With OFR2, we obtain for Mg3Sc2Co2 (No. 12) (-2.4% uniaxial strain along [001]) a calculated E_gap of 0.00 eV. Calculations on Ta4B3P (No. 166) (on the lattice of Ta4C3P) with hybrid DFT (HSE06) yield a calculated E_gap of 0.00 eV.